First-principles data

Calculations on AgZn<sub>5</sub> in P-62m with rVV10 yield an average volume per atom of 15.6 Å^3/atom.
Calculations on IrSn<sub>2</sub> in Fm-3m with GW (G0W0 from PBEsol) yield an electronic density of states near the Fermi level (within about 0.2 eV) of 0.457 states/eV per atom and a mean magnitude of the group velocity on the Fermi surface of 6.917 10⁵ m/s.
With DFT (PBEsol), we obtain for Y6In2GaP3 in C2/m an average volume per atom of 24.6 Å^3/atom.
With DFT-LDA, we obtain for InAlSb2 in P-4m2 (+1.6% biaxial strain in the (001) plane) a lowest optical-branch frequency at the BZ center (negative for an imaginary mode) of 38.09 cm-1.
Calculations on TiTaWCu in F-43m with DFT-LDA yield a ΔH<sub>f</sub> of 0.03 eV atom⁻¹.
Calculations on Hf<sub>2</sub>As<sub>3</sub>S in P4mm with DFT-LDA yield a ΔH<sub>f</sub> of -1.01 eV atom⁻¹.
Calculations on ordered GaSe<sub>0.25</sub>S<sub>0.75</sub> in Cm with M06-SX yield a calculated bandgap of 2.48 eV.
With PET-MAD-S 1.6 (machine-learned potential), we obtain for W<sub>3</sub>Ge<sub>5</sub>As in C2 (with the lattice vectors of Ta<sub>3</sub>Ge<sub>5</sub>As) (remark: without LO-TO splitting) a highest optical phonon frequency at Γ of 246 cm-1.
With HSE06 hybrid DFT, we obtain for VSi in Pnma an average volume per atom of 12.8 Å^3/atom.
With HSE06 hybrid DFT, we obtain for K<sub>4</sub>H<sub>4</sub>Te<sub>3</sub>S in P1 a calculated bandgap of 1.31 eV.
Calculations on T′-phase La<sub>2</sub>CuO<sub>4</sub> (-0.75% biaxial strain parallel to (100)) with HISS yield a calculated bandgap of 0.00 eV.
Calculations on ZrTeS4 in P2/m with r2SCAN meta-GGA yield a calculated bandgap of 1.18 eV.